DFT results

Compound  Symmetry  System  Functional  Remark  γ_surf [J/m²]
(110) NiCoGeSi surface  Pmm2  slab thickness = 4.4 Å  PET-OMat-S (machine-learned potential)  doubtful  0.94
Ta2W4Mo  Cm  (010) surface, 11.2 Å film  PET-OMat-S (machine-learned potential)  -  2.96
(100) Ni7As2Te surface  I4/mmm  slab thickness = 5.7 Å  PET-OMat-S (machine-learned potential)  -  1.06
TaAlB (tantalum aluminum boride)  Cmcm  (001) face, slab thickness = 6.2 Å  HSE06  doubtful: it includes the strain energy of another functional's geometry  2.63
TaVMo intermetallic  P4/nmm  (100) face, slab thickness = 6.2 Å  r²SCAN  -  3.06
YHfCu4  P4/mmm  (110) surface, 9.4 Å film  r2SCAN+SOC  doubtful: it includes the strain energy of another functional's geometry  1.30
(100) orthorhombic TiLaO3 surface  -  slab thickness = 11.2 Å  r²SCAN  -  1.26
Zr3O2  R-3c  (10-11) surface, 9.2 Å film  SevenNet-l3i5 (machine-learned potential)  -  0.67
NbCuTe2 (niobium copper telluride)  P2_1/m  (001) face, slab thickness = 6.9 Å  r²SCAN  -  0.54
Ba2IrO6  Fm-3m  (111) surface, 14.0 Å film  HSE06  doubtful: it includes the strain energy of another functional's geometry  0.25
Nb2Se (niobium selenide)  C2/m  (100) face, slab thickness = 20.8 Å  MS0  doubtful: it includes the strain energy of another functional's geometry  0.96
(100) CdK2GeSe4 surface  I-4  slab thickness = 3.8 Å  r²SCAN  -  0.29
(110) Cd2OTe surface  I-42d  slab thickness = 4.1 Å  LDA  doubtful: it includes the strain energy of another functional's geometry  0.35
(100) PoGa2Se4 surface  I4/m  slab thickness = 11.3 Å  HSE06  doubtful: it includes the strain energy of another functional's geometry  0.22
Cs2AgCuO4 (cesium silver copper oxide)  Amm2  (010) face, slab thickness = 10.4 Å  GGA-PBEsol  -  0.17
ZrIr2Zn intermetallic  Fm-3m  (110) face, slab thickness = 8.9 Å  GGA-PBEsol  -  2.12
Sn5S6  C2/m  (010) surface, 5.6 Å film  GGA-PBEsol  -  0.67
RbKN4  C2/m  (010) surface, 8.9 Å film  GGA-PBEsol  -  0.26
Rh3Al4  R-3m  (0001) surface, 13.4 Å film  GGA-PBEsol  -  1.63
(100) CrB-type TaB surface  -  slab thickness = 6.5 Å  PET-OMat-S (machine-learned potential)  -  3.85
Zr3N2  R3m  (11-20) surface, 9.6 Å film  PET-OMat-S (machine-learned potential)  -  1.84
MoPt4  I4/m  (100) surface, 12.4 Å film  r²SCAN  -  2.59
(110) L21 InPd2Ti surface  -  slab thickness = 6.7 Å  HSE06  doubtful: it includes the strain energy of another functional's geometry  1.43
RbNa2TaSe4 (rubidium sodium tantalum selenide)  I-42m  (100) face, slab thickness = 11.3 Å  r2SCAN+D3(BJ)  -  0.34